First-principles data

Crystal & Space group & System & Functional & Remark & Energy of substitution [eV] \\
\hline
CrNbCN & P4/mmm & P substituting for N, 1 in 8 & BEEF-vdW & doubtful: it includes the strain energy of another functional's geometry & 2.1 \\
AuNiNb$_6$ & Pm$\bar{3}$, #200 & Pt at the Ni position (Pt$_\text{Ni}$), 1 out of 4 & PET-OMat-S (machine-learned potential) & - & -1.5 \\
Fr2AgAsBr6 & Fm-3m & barium incorporated on the francium sublattice (Ba_{Fr}), 1 in 8 & PET-MAD-S 1.6 (machine-learned potential) & - & -1.1 \\
niobium gallium carbide MAX phase & - & Cd at the Ga position (Cd$_\text{Ga}$), 1 out of 8 & TM & doubtful: it includes the strain energy of another functional's geometry & 1.2 \\